Computed values

AgAs2 in P2_1/c, temperature: 600, bands: hse06, carriers: electrons, doping: 19 by r²SCAN's bands fitted to HSE06's (with spin-orbit coupling) → band gap used in the calculation (HSE06 with spin-orbit coupling) 0.95 eV
ordered Sn3As3.5P0.5 in C2, temperature: 900, bands: hse06, carriers: holes, doping: 19 by r²SCAN's bands fitted to HSE06's (with spin-orbit coupling) → band gap used in the calculation (HSE06 with spin-orbit coupling) 1.16 eV
Te2Se in P2_12_12, temperature: 300, bands: hse06, carriers: holes, doping: 19 by r²SCAN's bands fitted to HSE06's (with spin-orbit coupling) → band gap used in the calculation (HSE06 with spin-orbit coupling) 1.62 eV
Ba3MgTe2S3 in P2_1 by r²SCAN's bands fitted to HSE06's (with spin-orbit coupling) → band gap used in the calculation (HSE06 with spin-orbit coupling) 1.31 eV
HgIn2Te4 in R3, temperature: 600, bands: hse06, carriers: holes, doping: 19 by r²SCAN's bands fitted to HSE06's (with spin-orbit coupling) → band gap used in the calculation (HSE06 with spin-orbit coupling) 1.31 eV
Se2S in C2 by r²SCAN's bands fitted to HSE06's (with spin-orbit coupling) → band gap used in the calculation (HSE06 with spin-orbit coupling) 2.23 eV
TiFeCoAl in F-43m, temperature: 300, bands: hse06, carriers: holes, doping: 19 by r²SCAN's bands fitted to HSE06's (with spin-orbit coupling) → band gap used in the calculation (HSE06 with spin-orbit coupling) 1.43 eV
CuAs2 in P2_1/c, temperature: 600, bands: hse06, carriers: electrons, doping: 19 by r²SCAN's bands fitted to HSE06's (with spin-orbit coupling) → band gap used in the calculation (HSE06 with spin-orbit coupling) 1.14 eV
CuZnAuSiTe4 in I-4, temperature: 600, bands: hse06, carriers: electrons, doping: 19 by r²SCAN's bands fitted to HSE06's (with spin-orbit coupling) → band gap used in the calculation (HSE06 with spin-orbit coupling) 1.10 eV
palladium disulfide (PdS2) in P2_1/c, temperature: 600, bands: hse06, carriers: electrons, doping: 19 by r²SCAN's bands fitted to HSE06's (with spin-orbit coupling) → band gap used in the calculation (HSE06 with spin-orbit coupling) 1.09 eV
MgNb2Co3Sb3 in Imm2, temperature: 600, bands: hse06, carriers: holes, doping: 19 by r²SCAN's bands fitted to HSE06's (with spin-orbit coupling) → band gap used in the calculation (HSE06 with spin-orbit coupling) 1.23 eV
ordered Tl2SiTe2.5Se0.5 in P-1 by r²SCAN's bands fitted to HSE06's (with spin-orbit coupling) → band gap used in the calculation (HSE06 with spin-orbit coupling) 1.11 eV
CsScSe2 in R-3m, temperature: 300, bands: hse06, carriers: electrons, doping: 19 by r²SCAN's bands fitted to HSE06's (with spin-orbit coupling) → band gap used in the calculation (HSE06 with spin-orbit coupling) 2.01 eV
LiZrNiIn in F-43m, temperature: 600, bands: hse06, carriers: holes, doping: 19 by r²SCAN's bands fitted to HSE06's (with spin-orbit coupling) → band gap used in the calculation (HSE06 with spin-orbit coupling) 0.82 eV
ordered Sn0.5Ge0.5S in P2_1/c, temperature: 600, bands: hse06, carriers: electrons, doping: 19 by r²SCAN's bands fitted to HSE06's (with spin-orbit coupling) → band gap used in the calculation (HSE06 with spin-orbit coupling) 1.49 eV
KAlSnSb2 in P3m1, temperature: 300, bands: hse06, carriers: electrons, doping: 19 by r²SCAN's bands fitted to HSE06's (with spin-orbit coupling) → band gap used in the calculation (HSE06 with spin-orbit coupling) 0.90 eV